layer of adsorbed O atoms on Ni/Si-terminated NiSi(010) (lattice parameters b < a < c), slab area 1.16 × 10⁻¹⁴ cm² per cell
functional: rev-vdW-DF2
WF at 0.9 per nm²: 5.08 eV
average Bader charge per adsorbate at a coverage of 0.9 nm⁻²: -1.57 e
WF at 3.5 per nm²: 5.23 eV
average Bader charge per adsorbate at a coverage of 3.5 nm⁻²: -1.58 e

Si–N bond cleavage in Si(NH2)3-NHSiH3 (a silicon nitride cluster model) by OH⁻ with N(CH3)4⁺ in aqueous solution, with 3 extra water molecules treated explicitly, 1 mol L⁻¹ preassembled etchant, via an associative pathway
functional: ωB97M-V/SMD//B3LYP-D4
remark: this method missed its lab check
relative Gibbs energy of intermediate 4 (adduct, 25 °C, separated reactants taken as zero): 53.4 kJ mol⁻¹
Gibbs free energy at 25 °C of the fifth transition structure (breaking Si–N bond) referenced to the infinitely separated reactants: 59.4 kJ mol⁻¹
ΔG of the product complex vs. separated reactants (25 °C): -22.7 kJ mol⁻¹

hydroxylated monoclinic ZrO2(-111) facet bearing 4.5 bridging OH groups per square nanometer, reaction C5H7O2* + H2 → Hacac + H* at a full inhibitor layer of acetylacetone (enol) (bound by Hacac + OH* → C5H7O2* + H2O; 3.0 per nm²), 1.33 nm² of surface per supercell
functional: r2SCAN+rVV10
dTS(H–O) of the bond formed in the reaction: 1.00 Å
dTS(H–Zr) of the bond formed in the reaction: 2.08 Å
H-H distance at the transition state, for a bond that the reaction breaks: 1.72 Å
O-Zr interatomic distance at the TS geometry (shorter of two bonds broken in the reaction): 2.32 Å
oxygen–zirconium distance in the transition state for the longer of the two such bonds broken in the reaction: 2.40 Å
lower bound on ν_imag of the transition state: 632 cm⁻¹

Si (Fd-3m, No. 227), Rh substituting for Si at the interstitial-type Frank partial, Burgers vector 1/3⟨111⟩, line along ⟨110⟩, fault plane (111), core structure: 5/7 ring, with every atom fourfold, one defect per 15.4 Å of line
functional: dielectric-dependent r2SCAN hybrid on r2SCAN geometries
remark: the same calculation in r2SCAN missed its lab check
defect–dislocation interaction energy at EF = Eg/2 above the VBM, attraction counted as positive, charge 0 at the core and +1 in bulk: 1.34 eV

a-AlN, one He atom, at the migration bottleneck of one model cell, inside a ring containing 4 Al and 4 N, centre 1.82 Å from the nearest atom of the guest-free glass, minimum guest–host distance 1.96 Å (He–Al)
functional: rev-vdW-DF2 on r2SCAN+rVV10 geometries
remark: not checked against measurements; a learned potential made the glass
overall permeation barrier along the optimal minimum-energy path (MEP) through the glass, referenced to the isolated gas species: 2.45 eV
ETS − E_min for diffusion (TS: highest point of the easiest path through the glass, min: lowest-energy site): 1.76 eV

MgO in the rock-salt structure with Be occupying 5 of the 16 Mg sites in the cell, lowest-energy config. found, stress = 0, SG P1, pseudocubic a ≤ b ≤ c, single domain, 0 K, const. strain
functional: DFT (PBEsol)
remark: the same calculation in r2SCAN+rVV10 missed its lab check; the rock-salt cell is probably only metastable; r2SCAN+rVV10 misses the rise in permittivity seen in real (Be,Mg)O films
minimum principal static relative permittivity: 8.76
intermediate principal value of the static permittivity tensor: 9.10
largest principal zero-frequency dielectric constant: 12.6

bare TiN (100) substrate, C atom (bonded to H, C and N; 4.3 Å above the adsorbate-free surface's top heavy atom) of intact adsorbed imidazole, at a coverage of 0.86/nm²
functional: r2SCAN on r2SCAN+rVV10 geometries
remark: the hole is probably overscreened in this small cell; a charge-transfer final state, so the main line may lie higher
C Bader charge (core-hole state, incl. hole charge): -0.81 e
Bader electrons gained by the adsorbate upon core-hole creation (overestimates the charge transfer): 0.96

the gas-phase dissociative ionization e⁻ + Sn(OH)(Me-amd) → Sn(OH) + Me-amd⁺ (rearranged) + 2 e⁻, Me-amd: N,N'-dimethylacetamidinato
functional: B2GP-PLYP-D3(BJ)//ωB97X-D3(BJ)
remark: not checked against measurements
0 K thermochemical threshold energy: 11.75 eV

Ga2O3 (C2/m), β-gallia-type structure, axes b < c < a, β = 104°, in biaxial tension in (001), equal strains in the plane, free along its normal
functional: r2SCAN meta-GGA
remark: past the first instability in r2SCAN
in-plane normal stress along [010] at maximum stress (tension positive): 33.8 GPa
normal stress along the in-plane direction transverse to [010] at the highest stress (tensile positive, compressive negative): 21.5 GPa
smallest gallium–oxygen separation at maximum stress between atoms that were neighbours at zero strain: 1.84 Å
maximum Ga–O bond length at peak stress (bonds as defined in the unstrained crystal): 2.27 Å

CH2CN on the Si-terminated IrSi(011) surface (axes b < a < c)
functional: RPBE//rev-vdW-DF2
remark: the same calculation in rev-vdW-DF2 missed its lab check
ΔEf (vs. CH4(g), NH3(g), H2(g)): 3.30 eV

Ti(C2H4)Br3* → TiBr3* + C2H4* on Al-terminated Al3Ti(110)
functional: harmonic transition-state theory on RPBE//rev-vdW-DF2
remark: the program warned about an electronic state
common logarithm of the rate constant of the back reaction in s⁻¹ per site, at 300 °C and unit coverages: 11.4

AlCl3 adsorbed on Rh(211)
functional: r2SCAN+rVV10//rev-vdW-DF2
remark: the same calculation in rev-vdW-DF2 missed its lab check on binding energies; some starts fell apart, so it may be short-lived; the slab's lower magnetic state isn't used
adsorption free energy in the harmonic approximation at 200 °C and 10 Pa: -2.28 eV
adsorption free energy in the harmonic approximation at 300 °C and 10 Pa: -2.03 eV
adsorption free energy in the harmonic approximation at 400 °C and 10 Pa: -1.78 eV

wz-AlN:Be,Ge with 4.17% Be and 4.17% Ge as percentages of all cation sites, 0 GPa, Al44Be2Ge2N48 quasirandom supercell, single configuration, one polar domain
functional: DFT-LDA
remark: the same calculation in r2SCAN+rVV10 missed its lab check
33 component of the piezoelectric strain tensor d: 5.7 pm/V
31 component of the piezoelectric strain tensor d: -2.4 pm/V
15 component of the piezoelectric strain tensor d: -2.9 pm/V
effective piezoelectric coefficient d33,f of a clamped film along c: 4.28 pm/V

fcc Cu Σ9 (221)[1-10] symmetrical tilt grain boundary with Sc impurity, replacing Cu at the most compressed boundary site, coverage of one solute atom per 0.77 nm²
functional: r2SCAN meta-GGA
remark: this method missed its lab check
solute binding energy relative to a substitutional site in bulk Cu, negative if bound: 0.07 eV

low-density amorphous InGaZnO4 (5.24 g/cm³), O atom (neighbours Zn at 1.86 Å (which has 4 O), In at 2.17 Å (6 O), Ga at 2.21 Å (5 O), In at 2.21 Å (5 O); 2.59 Å from the defect) at an O vacancy (charge +1; the missing O was bonded to 2 In and 2 Zn; nearest metals In at 1.8 Å, In at 2.1 Å, Zn at 2.2 Å, Zn at 2.3 Å and Ga at 3.4 Å)
functional: r2SCAN meta-GGA
remark: a learned potential made the glass; this form is never the stable one in HSE06
s-channel spin population in the atom's projector augmented-wave sphere: 0.004 electrons
p contribution to the atom's net spin in its projector augmented-wave (PAW) sphere: 0.041 electrons

wurtzite GaN with Si on 18.8% of the cation sites and compensating vacancies on 6.25% of the cation sites, stress-free, one quasi-random Ga36Si9N48 cell, single domain
functional: r2SCAN meta-GGA
remark: not checked against measurements
piezoelectric tensor element e33: 0.76 C/m²
piezoelectric tensor element e31: -0.40 C/m²
piezoelectric tensor element e15: -0.27 C/m²
effective thin-film piezoelectric coefficient e31,f: -0.58 C/m²

a-In-Ga-O (cation ratio In:Ga = 3:1), O atom (bonded to 3 In and 1 Ga; 2.80 Å from the defect) at an O vacancy holding two H (charge +2; as one H on metal and a hydroxyl; the missing O was bonded to 1 In and 2 Ga; nearest metals In at 1.8 Å, Ga at 1.8 Å, Ga at 2.7 Å, Ga at 2.9 Å and Ga at 3.5 Å)
functional: HSE06 on r2SCAN geometries
remark: such values missed their lab check; a learned potential made the glass
nuclear quadrupole coupling constant C_Q of ¹⁷O: 3.58 MHz

zinc blende GaN with Zr on 18.8% of the cation sites and compensating vacancies on 6.25% of the cation sites, stress-free, one quasi-random Ga36Zr9N48 cell
functional: HSE06 on r2SCAN+rVV10 geometries
remark: not checked against measurements
total energy difference with respect to the wurtzite phase: 57.1 meV per formula unit

nonpolar o-phase (Pbcn) Hf0.5Zr0.5O2 (010) film with 6 layers of metal ions and vacuum on both sides, Miller indices referred to a 4.9 × 5.7 × 5.2 Å cell, alternating Hf and Zr planes, 2 H2O adsorbed per 26 Å² cell on each surface
functional: r2SCAN on r2SCAN+rVV10 geometries
remark: not checked against measurements
E(parent bulk) − E(monoclinic P21/c bulk): 107.4 meV per cation

gas-phase reaction CH3CH(CH3)NCHCHNH → CH3CHCH2 + NHCHCHNH
functional: ωB97M-V//PBE0-D3(BJ)
remark: not checked against measurements
reaction enthalpy ΔrH at T = 298 K: 92.8 kJ mol⁻¹

α-Al2O3, substitutional Ga on the Al site (Ga_Al), Δμi = 0 for all elements, relative to the elemental phases
functional: r2SCAN with HSE06 band edges
remark: not checked against measurements
defect formation energy with EF halfway between the VBM and CBM: 3.22 eV
equilibrium charge state for a mid-gap Fermi level: 0.00 e

Mo(PF2)(PF3)2* on Mo(110)
functional: rev-vdW-DF2
minimum Mo-Mo bond length between adsorbate and surface: 2.49 Å
nearest surface Mo distance from adsorbate P: 2.40 Å
nearest surface Mo distance from adsorbate F: 2.43 Å
longest intra-adsorbate Mo-P bond length: 2.88 Å
longest intra-adsorbate F-P bond length: 1.76 Å
d(Mo–F) in the adsorbate: 2.34 Å

the gas-phase dissociative ionization e⁻ + Mo(Me-amd) → Mo + Me-amd⁺ (rearranged) + 2 e⁻, Me-amd: N,N'-dimethylacetamidinato
functional: B2GP-PLYP-D3(BJ)//ωB97X-D3(BJ)
remark: not checked against measurements
0 K thermochemical threshold energy: 10.99 eV

α-SnO, substitutional Mg on the Sn site (Mg_Sn), optimal growth conditions for doping, Mg at -3.13 eV and Sn at 0 eV on a chemical-potential scale where the pure elements are 0
functional: r2SCAN+rVV10 with HSE06 band edges
remark: an unsure finite-size correction; not checked against measurements
charge-state 0 formation energy (EF at the VB maximum): 0.99 eV
defect formation energy with EF halfway between the VBM and CBM: 0.99 eV